the La3Mn2N5(100) surface (Immm, no. 71) (5.4 Å thick) was studied in LDA (remark: not the ground state), where its theoretical bandgap energy equals 0.00 eV.
the Zr3Ti3Ge2Si(10-10) surface (P-62m, no. 189) (12.1 Å thick) was studied in HISS, where its theoretical bandgap energy equals 0.00 eV.